Computed values

Formula & System & Functional & Remark & Result \\
\hline
clean (001) surface of C54-TiSi2 & MoCl5 adsorbed on a full inhibitor layer of trimethoxy(propyl)silane (bound by Si(nPr)(OMe)3 → SiC5H13O2* + CH3O*; 1.3 per nm²), less one molecule per cell,, 1.57 nm² periodic slab, gas held at 10 Pa & transition-state theory on r2SCAN+rVV10 & not checked against measurements; the slab has a lower form; with estimated vibrations & common logarithm of the fraction of sites occupied by the intact molecule at equilibrium at 400 °C, disregarding reactions 0.0 \\
bare Mo(110) & tricarbonyl(trimethylenemethane)ruthenium adsorbed on a full inhibitor layer of acetylacetone (enol) (bound by Hacac → C5H7O2* + ½ H2; 3.3 per nm²), less one molecule per cell,, 1.54 nm² cell, gas at 10 Pa & transition-state theory on optB88-vdW//r2SCAN+rVV10 & not checked against measurements; it binds more strongly between the inhibitors; rates may be too high at low temperature; with estimated vibrations & common logarithm of the fraction of sites occupied by the intact molecule at equilibrium at 250 °C, disregarding reactions -7.2 \\
amorphous Si3N4 with 4.3 NH2 and 4.3 NH per nm², carrying the product of N-H* + MoF6 → N-MoF5* + HF & H2 adsorbed, 1.16 nm² cell, gas at 10 Pa & transition-state theory on r2SCAN+rVV10 & not checked against measurements; one patch of a glass that a learned potential made; the precursor's own reaction is doubtful; the slab has a lower form & common logarithm of the fraction of sites occupied by the intact molecule at equilibrium at 250 °C, disregarding reactions -7.4 \\
OH-terminated amorphous HfO2 (6.7 OH nm⁻²) & dichlorobis(cyclopentadienyl)hafnium adsorbed on a full inhibitor layer of acetylacetone (enol) (bound by Hacac + OH* → C5H7O2* + H2O; 3.3 per nm²), 1.19 nm² periodic slab, gas held at 10 Pa & transition-state theory on rev-vdW-DF2//r2SCAN+rVV10 & not checked against measurements; one patch of a glass that a learned potential made; with estimated vibrations & common logarithm of the fraction of sites occupied by the intact molecule at equilibrium at 250 °C, disregarding reactions -8.7 \\
OH-terminated amorphous SiO2 (4.1 OH nm⁻²) & GeH4 adsorbed, 1.45 nm² periodic slab, gas held at 10 Pa & transition-state theory on HSE06-D3(BJ)//r2SCAN+rVV10 & not checked against measurements; one patch of a glass that a learned potential made; the reference surface relaxed to a lower form; the slab has a lower form & common logarithm of the fraction of sites occupied by the intact molecule at equilibrium at 250 °C, disregarding reactions -7.0 \\
pristine Ru(0001) & tetraisopropoxohafnium adsorbed on a full inhibitor layer of butanethiol (bound by BuSH → C4H9S* + ½ H2; 5.7 per nm²), less one molecule per cell,, 1.57 nm² periodic slab, gas held at 10 Pa & transition-state theory on rev-vdW-DF2//r2SCAN+rVV10 & not checked against measurements; with estimated vibrations & common logarithm of the fraction of sites occupied by the intact molecule at equilibrium at 250 °C, disregarding reactions -8.7 \\
amorphous Al2O3 with 7.2 OH per nm² & GeCl4 adsorbed, 1.11 nm² cell, gas at 10 Pa & transition-state theory on HSE06-D3(BJ)//r2SCAN+rVV10 & not checked against measurements; includes a surface proton's move; one patch of a glass that a learned potential made; the slab has a lower form & common logarithm of the fraction of sites occupied by the intact molecule at equilibrium at 250 °C, disregarding reactions -4.4 \\
bare Cu(111) & (dimethylamino)trimethylsilane adsorbed, 0.88 nm² cell, gas at 10 Pa & transition-state theory on optB88-vdW//r2SCAN+rVV10 & not checked against measurements & common logarithm of the fraction of sites occupied by the intact molecule at equilibrium at 250 °C, disregarding reactions -6.6 \\
W native oxide, modeled as a-WO3 with 4.1 OH/nm² & HfCl4 adsorbed on a full inhibitor layer of (dimethylamino)trimethylsilane (bound by SiMe3(NMe2) + H* → SiC3H9* + C2H7N; 2.7 per nm²), 1.46 nm² periodic slab, gas held at 10 Pa & transition-state theory on ωB97M-V//r2SCAN+rVV10 & not checked against measurements; one patch of a glass that a learned potential made; with estimated vibrations & common logarithm of the fraction of sites occupied by the intact molecule at equilibrium at 250 °C, disregarding reactions -8.9 \\
pristine W(110) & MoO2Cl2 adsorbed on a full inhibitor layer of butanal (bound by butanal → C4H7O* + ½ H2; 4.0 per nm²), less one molecule per cell,, 1.48 nm² periodic slab, gas held at 10 Pa & transition-state theory on optB88-vdW//r2SCAN+rVV10 & not checked against measurements; with estimated vibrations & common logarithm of the fraction of sites occupied by the intact molecule at equilibrium at 400 °C, disregarding reactions 0.0 \\
H-passivated Si(100)-2×1 with each dimer atom bonded to one H & (cyclopentadienyl)trimethoxohafnium adsorbed, 1.18 nm² periodic slab, gas held at 10 Pa & transition-state theory on ωB97M-V//r2SCAN+rVV10 & not checked against measurements & common logarithm of the fraction of sites occupied by the intact molecule at equilibrium at 250 °C, disregarding reactions -9.8 \\
m-ZrO2(-111) hydroxylated with 4.5 bridging OH nm⁻² & butanethiol adsorbed, 1.33 nm² periodic slab, gas held at 10 Pa & transition-state theory on HSE06-D3(BJ)//r2SCAN+rVV10 & not checked against measurements; includes a rearrangement of the surface & common logarithm of the fraction of sites occupied by the intact molecule at equilibrium at 250 °C, disregarding reactions -1.1 \\
TiN(111), with a full layer of O in the places of the next N, and H on one O in three & bis(ethylcyclopentadienyl)ruthenium adsorbed, 0.93 nm² cell, gas at 10 Pa & transition-state theory on r2SCAN+rVV10 & not checked against measurements; crowded by its periodic images & common logarithm of the fraction of sites occupied by the intact molecule at equilibrium at 250 °C, disregarding reactions -2.1 \\
bare Co(0001) & MoO2Br2 adsorbed, 0.84 nm² cell, gas at 10 Pa & transition-state theory on rev-vdW-DF2//r2SCAN+rVV10 & this method missed its lab check on desorption; the adsorbed molecule has a nearly broken bond & common logarithm of the fraction of sites occupied by the intact molecule at equilibrium at 250 °C, disregarding reactions 0.0 \\
pristine Pt(111) & RuO4 adsorbed, 1.07 nm² periodic slab, gas held at 10 Pa & transition-state theory on rev-vdW-DF2//r2SCAN+rVV10 & this method missed its lab check on desorption; a structure isn't fully relaxed; its electronic state is in doubt & common logarithm of the fraction of sites occupied by the intact molecule at equilibrium at 250 °C, disregarding reactions 0.0 \\
OH-terminated amorphous Ta2O5 (4.7 OH nm⁻²) & ethanol adsorbed, 1.27 nm² periodic slab, gas held at 10 Pa & transition-state theory on optB88-vdW//r2SCAN+rVV10 & not checked against measurements; one patch of a glass that a learned potential made; the slab has a lower form & common logarithm of the fraction of sites occupied by the intact molecule at equilibrium at 250 °C, disregarding reactions -1.9 \\